Computed values

* gas-phase dissociation Te(vinyl)Cl → Te(vinyl) + Cl: PBE0-D3(BJ)//ωB97X-D3(BJ) (remark: not checked against measurements) D_0 2.62 eV
* gas-phase SH homolysis to S and H: PBE0-D3(BJ)//ωB97X-D3(BJ) (remark: not checked against measurements) D_0 3.60 eV
* dissociation of SiHBrI into SiBrI and H in the gas phase: PBE0-D3(BJ)//ωB97X-D3(BJ) (remark: not checked against measurements) D_0 2.12 eV
* gas-phase dissociation Si(OEt) → Si + OEt: ωB97M-V//ωB97X-D3(BJ) (remark: not checked against measurements; a structure keeps a stray imaginary mode) D_0 4.53 eV